First-principles data

crystal, case, method, remark, C_Q (e²qQ/h) of ¹⁷O [MHz], quadrupole asymmetry parameter η
"a-InGaZnO₄ (low density, 5.24 g/cc)", "O atom (bonded to 1 In and 2 Zn; 2.81 Å from the defect) at an O vacancy (charge 0; the missing O was bonded to 2 Ga and 1 Zn; nearest metals Ga at 1.7 Å, Ga at 1.8 Å, Zn at 1.9 Å, Zn at 2.9 Å and Zn at 3.6 Å)", r2SCAN, such values missed their lab check; a learned potential made the glass, 4.92, 0.32